Computed values

1. alpha-Ti (space group P63/mmc), (Ge_Ti–V_Ti) defect complex, in the most stable geometry along its diffusion pathway: RPBE on-site magnetic moment of the solute 0.0 μB, defect-induced magnetic moment change ΔM 0.0 μB
2. fcc Ni, Ge_Ni center: RPBE on-site magnetic moment of the solute 0.0 μB, defect-induced magnetic moment change ΔM -2.4 μB